Simulation summary

compound, space group, system, functional, remark, result, experimental value
Ga6PdRu5, Immm, -, HSE12s, -, computed energy band gap 0.0 eV, -
GaIn2Bi2SbSe9, Cm, -, r²SCAN+D3(BJ), -, hole effective mass mh* harmonically averaged over directions 0.402 m₀, -
GaZnTi, P-6m2, "Ga_Zn^× defect, 36-atom cell, chemical potentials of the pure elements", SOGGA, doubtful: it includes the strain energy of another functional's geometry, defect formation enthalpy ΔHf -0.2 eV, -
Al3Pt5, Pbam, "Ag_Pt defect (next to 5 Al and 7 Pt), 1/20 substitution", mTASK, -, electronic DOS in a window of about ±0.4 eV centered on the Fermi energy 0.270 states/eV per atom, -
BaIr2Sn2, Cmme, "Pt substituting for Ir (4-fold site), 1 in 12", PET-OMat-S (machine-learned potential), -, substitutional energy -0.7 eV, -
scheelite SrWO4, I41/a, -, r²SCAN+rVV10, -, computed largest gap near EF 5.059 eV; computed E_gap (HOMO-LUMO) 5.059 eV, -
Cu3RhZr4, R-3m, "V_Cu^× defect (next to 6 Cu and 8 Zr), calculated in a cell of 32 atoms", HSE06, -, electronic DOS in a window of about ±0.4 eV centered on the Fermi energy 0.665 states/eV per atom, -
AgLaCa2F8, I4/mmm, -, RS-DDH, -, computed largest gap near EF 7.862 eV; computed E_gap (HOMO-LUMO) 7.862 eV, -
Ga2Ti6As, P-62m, -, PET-OMAD-S (machine-learned potential), -, atomic volume 16 Å3/atom, -
ScCu3Ga2, P63/mmc, "neutral H interstitial, 36-atom cell", PBEsol, -, electronic DOS in a window of about ±0.4 eV centered on the Fermi energy 0.358 states/eV per atom, -
SnAg5Mg6, Immm, "Sb_Sn defect, 1/4 substitution", r2SCAN, "doubtful: the k-mesh, or the interpolation on it, may be too coarse", length of lattice vector a 4.638 Å, -
RuW2Ta2, I4/mmm, "V_W^× defect, 25-atom cell, chemical potentials of the pure elements", SevenNet-l3i5 (machine-learned potential), -, defect formation enthalpy ΔHf 1.9 eV, -
K5AuCl4, C2/m, "(010) surface, 8.9 Å film", HSE12s+SOC, -, computed energy band gap 3.6 eV, -
α-GaAgO2, -, "Sb_Ga defect, 1/7 substitution", HSE06, doubtful: it includes the strain energy of another functional's geometry, substitutional energy 3.6 eV, -
β-SeO2, Pmc2_1, "H_O defect (site 3 of 3), 1/16 substitution", MACE-MPA-0+D3(BJ) (machine-learned potential), -, substitutional energy 1.9 eV, -
Sn2Ge3SSe4, Cm, "Sb_Sn defect (next to 6 Se), 1/6 substitution", HSE06, -, computed E_gap (HOMO-LUMO) 0.000 eV, -
AgLaMg2, F-43m, "Au_Mg defect (next to 4 Ag and 4 Mg), 1/16 substitution", PBEsol, -, electronic DOS in a window of about ±0.4 eV centered on the Fermi energy 0.591 states/eV per atom, -
Ca2MgPt2, Immm, "(100) surface, 8.6 Å film", r2SCAN, -, specific surface energy 1.0 J/m², -
Al10CuPtW4, I4/mmm, "Fe_Al defect (next to 8 Al and 4 W), dopant: Fe, 10%", SOGGA, -, electronic DOS in a window of about ±0.4 eV centered on the Fermi energy 0.577 states/eV per atom; degree of spin polarisation around EF -5.35 %; M_tot per cell 3.391 μB; largest on-site spin moment 2.603 μB, -
Ag4BaSb2, P4_2/mnm, "(100)-oriented surface, 12.7 Å slab", r2SCAN, -, specific surface energy 0.5 J/m², -
BaPd2Sb2, P4/nmm, "Pb substituting for Sb (4-fold site), 1 in 12", HSE06, -, substitutional energy 0.5 eV, -
Li2PtF6, P42/mnm, -, r2SCAN, -, length of lattice vector a 4.624 Å; cell parameter along the c axis 9.117 Å, "a = 4.65, c = 9.14 Å (trirutile)"
Al9Ag2Cu4, C2, -, EAM (force field), -, K0 110 GPa, -
Pt2HfScSr, -, "film, in (100) orientation,, ≈9 Å thick, Pt → Ir substitution at the outermost Pt sites", r2SCAN, -, electronic DOS in a window of about ±0.2 eV centered on the Fermi energy 0.775 states/eV per atom, -
Cs2CaCl2I2, I4/mmm, -, TM, -, computed largest gap near EF 4.481 eV; computed E_gap (HOMO-LUMO) 4.481 eV, -
GaCuHfSc, F-43m, -, vdW-DF, -, net magnetic moment μ 0.0 μB/atom, -
Hf3Zr2Se6Te4, P3m1, "V substituting for Zr (site 1 of 2), 1 in 6", PBEsol, -, electronic DOS in a window of about ±0.4 eV centered on the Fermi energy 0.255 states/eV per atom; degree of spin polarisation around EF 23.53 %; M_tot per cell 1.459 μB; largest on-site spin moment 1.948 μB, -
TaAu3Se4, P-43m, "Se_Au^× defect, 32-atom cell, chemical potentials of the pure elements", PET-OMat-S (machine-learned potential), -, defect formation enthalpy ΔHf 2.4 eV, -
MgS, P4_2/mnm, "(100)-oriented surface, 10.2 Å slab", PBEsol, -, CBM depth below vacuum 3.3 eV, -
NbCuK2Se4, Fddd, "(100)-oriented surface, 5.7 Å slab", PBEsol, -, CBM depth below vacuum 3.7 eV, -
TaHfSi, P4/nmm, "(100)-oriented surface, 9.5 Å slab", r2SCAN, -, average nearest-neighbor distance ⟨dNN⟩ 2.694 Å; vertical distance between the film's topmost and bottommost nuclei 7.742 Å; shortest interatomic distance 2.665 Å, -
Zn4CaSi3, P4/mmm, "Zn_Si^× defect (5-fold site), 32-atom cell, chemical potentials of the pure elements", r2SCAN, -, defect formation enthalpy ΔHf -0.1 eV, -